Calculated properties

| formula | system | theory | remark | result |
|---|---|---|---|---|
| hydrolytic Si–N scission mediated by aqueous NH₃ in a Si(NH₂)₂F-N(SiH₃)₂ cluster representing silicon nitride | 3 extra explicit H2O, [etchant] = 1 M, associative pathway | LC-ωPBE-D3(BJ)/SMD//B3LYP-D4 | this method missed its lab check; probably overstates the barrier, as another protonated group would leave first; ωB97M-V's Si-N barriers are far below those from measured etch rates | Gibbs energy barrier at 25 °C (largest rise from the reactants or any minimum reached first) 71.6 kJ/mol; log10 of the Eyring rate per bond in s⁻¹ (25 °C, 1 mol/L of etchant) 0.3 |
| the aqueous oxidation of the Ge-Si bond of GeH(OH)2-SiH3 (a cluster model of SiGe) by H2SO5 | 3 further explicit waters, etchant at 1 mol/L, its parts already together, an alternative to the lowest path found, multistep oxidation | ωB97M-V/SMD//B3LYP-D4 | this method missed its lab check; ωB97M-V's barriers for Ge and SiGe are far above those from measured etch rates | Gibbs energy barrier at 25 °C (largest rise from the reactants or any minimum reached first) 80.7 kJ/mol |
| silicon–oxygen bond rupture by F⁻ in water for the SiF₃–OGa(OH)₂(H₂O) cluster representing gallium silicate | 3 extra explicit H2O, [etchant] = 1 M, associative pathway | LC-ωPBE-D3(BJ)/SMD//B3LYP-D4 | this method missed its lab check; the metal has fewer neighbors than in many solids, so may react far more easily than its film; the metal may hold too few waters; forms with a further bridge, which can be much lower, were left out | Gibbs energy barrier at 25 °C (largest rise from the reactants or any minimum reached first) 32.4 kJ/mol; log10 of the Eyring rate per bond in s⁻¹ (25 °C, 1 mol/L of etchant) 7.1 |
| the aqueous cleavage of the Hf-N bond of HfF3-NHHf(OH)3 (a cluster model of the oxidised surface of a nitride of Hf) by HF | 3 further explicit waters, etchant at 1 mol/L, a path on which the metal first binds the new group | ωB97M-V/SMD//B3LYP-D4 | this method missed its lab check; the metal has fewer neighbors than in many solids, so may react far more easily than its film; the metal may hold too few waters; ωB97M-V's barriers on metals are below measured ones; forms with a further bridge, which can be much lower, were left out | Gibbs energy barrier at 25 °C (largest rise from the reactants or any minimum reached first) 69.9 kJ/mol; log10 of the Eyring rate per bond in s⁻¹ (25 °C, 1 mol/L of etchant) 0.5 |
| rupture of the Si–Si bond in SiHF₂-SiH₃ (a cluster representing silicon) on acid hydrolysis with H₃O⁺ in aqueous medium | 3 extra explicit H2O, [etchant] = 1 M, associative pathway | ωB97M-V/C-PCM//B3LYP-D4 | this method missed its lab check; probably too high, as the hydronium must stay beside the bond | Gibbs energy barrier at 25 °C (largest rise from the reactants or any minimum reached first) 182.1 kJ/mol; log10 of the Eyring rate per bond in s⁻¹ (25 °C, 1 mol/L of etchant) -19.1 |
| cleavage of the Si–O bond by aqueous HF₂⁻ in the Si(OH)₂F-OSi(OH)₃ cluster model of SiO₂ | extra explicit waters: 2, etchant: 1 M, mechanism: associative, path: alternative to the lowest found | r²SCAN-D4/SMD//B3LYP-D4 | this method missed its lab check | Gibbs energy barrier at 25 °C (largest rise from the reactants or any minimum reached first) 46.2 kJ/mol |
| Si–Si bond-breaking reaction of HF₂⁻ with SiH₃-SiH₃, a cluster model for silicon, in water | without additional explicit water molecules, etchant 1 mol L⁻¹, associative route | DLPNO-CCSD(T)/CBS//B3LYP-D4 plus ωB97M-V/SMD solvation | this method missed its lab check; B3LYP-D4 and ωB97M-V disagree, so the saddle may be misplaced; with so few waters the barrier may be far off | Gibbs energy barrier at 25 °C (largest rise from the reactants or any minimum reached first) 75.1 kJ/mol; log10 of the Eyring rate per bond in s⁻¹ (25 °C, 1 mol/L of etchant) -0.4 |
| aqueous reaction in which ethaneperoxoic acid oxidizes SiH₂(OH)-H at its Si–H bond | 3 extra explicit H2O, [etchant] = 1 M, multistep oxidation pathway | LC-ωPBE-D3(BJ)/SMD//B3LYP-D4 | this method missed its lab check | Gibbs energy barrier at 25 °C (largest rise from the reactants or any minimum reached first) 114.8 kJ/mol; log10 of the Eyring rate per bond in s⁻¹ (25 °C, 1 mol/L of etchant) -7.3 |